Computed values

formula, symmetry, method, threshold energy for direct absorption of 1 per micrometer [eV], calculated offset of the absorption onset above the band gap [eV], threshold energy for direct absorption of 10 per micrometer [eV], direct absorption coefficient at 589 nm [per μm], limiting efficiency of a 0.5-micrometre-thick solar cell based on the direct absorption spectrum [%]
Ag2Te4O11, P-1, r2SCAN shifted to the HSE06 gap, 2.96, 0.16, 3.22, 0.00, 4.7
LaBiF6, Amm2, r2SCAN shifted to the HSE06 gap, 6.70, 0.13, 7.23, 0.00, 0.0